HoPdZn (P-62m) by r2SCAN => reflectance at a wavelength of 450 nm 47 %, reflectance at a wavelength of 550 nm 49 %, reflectance at a wavelength of 633 nm 62 %, reflectance at a wavelength of 650 nm 62 %
Sc$_3$Cu$_9$Ga$_2$ (No. 71) by r2SCAN => reflectance at a wavelength of 450 nm 46 %, reflectance at a wavelength of 550 nm 59 %, reflectance at a wavelength of 633 nm 68 %, reflectance at a wavelength of 650 nm 69 %
Y$_2$Pt$_2$Al (No. 71) by r2SCAN => reflectance at a wavelength of 450 nm 39 %, reflectance at a wavelength of 550 nm 55 %, reflectance at a wavelength of 633 nm 60 %, reflectance at a wavelength of 650 nm 61 %
La$_2$Cu$_4$Ga$_3$Al (No. 115) by r2SCAN => reflectance at a wavelength of 450 nm 47 %, reflectance at a wavelength of 550 nm 52 %, reflectance at a wavelength of 633 nm 51 %, reflectance at a wavelength of 650 nm 53 %